First-principles data

* tungsten (110) surface with an ordered (2×1) oxygen adlayer in three-fold hollows at half-monolayer coverage, HfCl4 adsorbed on a full inhibitor layer of (dimethylamino)trimethylsilane (bound by SiMe3(NMe2) → SiC3H9* + C2H6N*; 1.2 per nm²), 1.70 nm² cell, gas at 10 Pa: transition-state theory on optB88-vdW//r2SCAN+rVV10 (remark: not checked against measurements; with estimated vibrations) log10 of the equilibrium site occupancy (fraction of sites) by the intact molecule at 250 °C, neglecting reactions 0.0
* amorphous HfO2 with 6.7 OH per nm², ZrCl4 adsorbed on a full inhibitor layer of aniline (bound by aniline + OH* → C6H6N* + H2O; 4.2 per nm²), 1.19 nm² cell, gas at 10 Pa: transition-state theory on optB88-vdW//r2SCAN+rVV10 (remark: not checked against measurements; one patch of a glass that a learned potential made; with estimated vibrations) log10 of the equilibrium site occupancy (fraction of sites) by the intact molecule at 250 °C, neglecting reactions -7.9
* methylated amorphous SiO₂ with 2.8 Si-CH₃/nm² and 1.4 OH/nm² (model of SiOCH), bis(hexafluoroacetylacetonato)copper adsorbed on a full inhibitor layer of (dimethylamino)trimethylsilane (bound by SiMe3(NMe2) + H* → SiC3H9* + C2H7N; 0.7 per nm²), 1.45 nm² cell, gas at 10 Pa: transition-state theory on r2SCAN+rVV10 (remark: not checked against measurements; crowded by its periodic images; one patch of a glass that a learned potential made; the slab may have a lower form; with estimated vibrations) log10 of the equilibrium site occupancy (fraction of sites) by the intact molecule at 250 °C, neglecting reactions -5.7
* pristine cubic TaN(100), distorted, HfCl4 adsorbed on a full inhibitor layer of acetic acid (bound by AcOH → C2H3O2* + ½ H2; 5.2 per nm²), less one molecule per cell,, 1.54 nm² cell, gas at 10 Pa: transition-state theory on rev-vdW-DF2//r2SCAN+rVV10 (remark: not checked against measurements; its electronic state is in doubt; the ideal slab's distortion is peculiar to this cell; with estimated vibrations) log10 of the equilibrium site occupancy (fraction of sites) by the intact molecule at 250 °C, neglecting reactions 0.0
* bare Cu(111) slab, dimethylbis(methylcyclopentadienyl)hafnium adsorbed on a full inhibitor layer of butanethiol (bound by BuSH → C4H9S* + ½ H2; 6.1 per nm²), less one molecule per cell,, 1.48 nm² cell, gas at 10 Pa: transition-state theory on r2SCAN+rVV10 (remark: not checked against measurements; with estimated vibrations) log10 of the equilibrium site occupancy (fraction of sites) by the intact molecule at 250 °C, neglecting reactions -9.0
* bare Ru(0001) slab, bis(2,4-dimethylpentadienyl)ruthenium adsorbed on a full inhibitor layer of (dimethylamino)trimethylsilane (bound by SiMe3(NMe2) → SiC5H14N* + ½ H2; 1.9 per nm²), 1.57 nm² cell, gas at 10 Pa: transition-state theory on rev-vdW-DF2//r2SCAN+rVV10 (remark: not checked against measurements; with estimated vibrations) log10 of the equilibrium site occupancy (fraction of sites) by the intact molecule at 250 °C, neglecting reactions -10.1
* clean TiN(100), H2 adsorbed on a full inhibitor layer of hexafluoroacetylacetone (enol) (bound by Hhfac → C5HO2F6* + ½ H2; 2.8 per nm²), 1.78 nm² cell, gas at 10 Pa: transition-state theory on r2SCAN+rVV10 (remark: this method missed its lab check on layers' densities and losses) log10 of the equilibrium site occupancy (fraction of sites) by the intact molecule at 250 °C, neglecting reactions -8.1
* bare Mo(110) slab, MoF6 adsorbed on a full inhibitor layer of 3-hexyne (bound by hexyne → C6H9* + ½ H2; 3.3 per nm²), 1.54 nm² cell, gas at 10 Pa: transition-state theory on optB88-vdW//r2SCAN+rVV10 (remark: not checked against measurements; it binds more strongly between the inhibitors; the adsorbed precursor is ionized, so this holds only at about one per cell; with estimated vibrations) log10 of the equilibrium site occupancy (fraction of sites) by the intact molecule at 400 °C, neglecting reactions -1.6
* hydroxylated monoclinic ZrO2(-111), with 4.5 bridging OH per nm², carrying the product of Mo(PhEt)2 → Mo(PhEt)* + PhEt, H2 adsorbed, 1.33 nm² cell, gas at 10 Pa: transition-state theory on optB88-vdW//r2SCAN+rVV10 (remark: not checked against measurements; the precursor's own reaction is doubtful) log10 of the equilibrium site occupancy (fraction of sites) by the intact molecule at 250 °C, neglecting reactions -7.6
* (0001) face of 4H-SiC with a single OH on every outermost silicon, (1-ethyl-1,4-cyclohexadiene)(ethylbenzene)ruthenium adsorbed, 0.98 nm² cell, gas at 10 Pa: transition-state theory on HSE06-D3(BJ)//r2SCAN+rVV10 (remark: not checked against measurements; crowded by its periodic images; on the hexagonally stacked one of this polytype's two terraces) log10 of the equilibrium site occupancy (fraction of sites) by the intact molecule at 250 °C, neglecting reactions -6.1
* amorphous Al2O3 with 7.2 OH per nm², MoO2Cl2 adsorbed on a full inhibitor layer of pinacolborane (bound by HBpin + H* → BC6H12O2* + H2; 2.7 per nm²), 1.11 nm² cell, gas at 10 Pa: transition-state theory on optB88-vdW//r2SCAN+rVV10 (remark: not checked against measurements; one patch of a glass that a learned potential made; the slab has a lower form; with estimated vibrations) log10 of the equilibrium site occupancy (fraction of sites) by the intact molecule at 400 °C, neglecting reactions -7.6
* native oxide of Co metal (wurtzite CoO(0001) model, 5.7 bridging OH groups per nm²), H2O adsorbed on a full inhibitor layer of 3-hexyne (bound by hexyne + H* → C6H11*; 2.8 per nm²), 1.40 nm² cell, gas at 10 Pa: transition-state theory on r2SCAN+rVV10 (remark: this method missed its lab check on layers' densities and losses; includes a rearrangement of the surface) log10 of the equilibrium site occupancy (fraction of sites) by the intact molecule at 250 °C, neglecting reactions -4.4
* bare Co(0001), dicarbonyl(cyclopentadienyl)cobalt adsorbed, 0.84 nm² cell, gas at 10 Pa: transition-state theory on r2SCAN+rVV10 log10 of the equilibrium site occupancy (fraction of sites) by the intact molecule at 250 °C, neglecting reactions 0.0
* β-Si3N4(0001) with 6.0 OH and 6.0 NH per nm², carrying the product of O-H* + RuCpEt(CO)2 → O-Ru(C5H5)(CO)2* + C2H6, H2 adsorbed, 1.50 nm² cell, gas at 10 Pa: transition-state theory on optB88-vdW//r2SCAN+rVV10 (remark: not checked against measurements; the slab has a lower form) log10 of the equilibrium site occupancy (fraction of sites) by the intact molecule at 250 °C, neglecting reactions -7.5
* Si(100)-(2×1), with one H on each dimer atom, carrying the product of Si-H* + Mo(NMe2)4 → Si-Mo(NMe2)3* + HNMe2, H2 adsorbed, 1.18 nm² cell, gas at 10 Pa: transition-state theory on HSE06-D3(BJ)//r2SCAN+rVV10 (remark: not checked against measurements; the precursor's own reaction is doubtful) log10 of the equilibrium site occupancy (fraction of sites) by the intact molecule at 250 °C, neglecting reactions -10.4
* model native oxide of Mo: a-MoO₃, 4.1 OH nm⁻², MoO2Cl2 adsorbed on a full inhibitor layer of acetic acid (bound by AcOH + OH* → C2H3O2* + H2O; 4.1 per nm²), less one molecule per cell,, 1.46 nm² cell, gas at 10 Pa: transition-state theory on HSE06-D3(BJ)//r2SCAN+rVV10 (remark: not checked against measurements; a structure isn't fully relaxed; one patch of a glass that a learned potential made; the reference layer relaxed to a lower form; with estimated vibrations) log10 of the equilibrium site occupancy (fraction of sites) by the intact molecule at 400 °C, neglecting reactions -9.1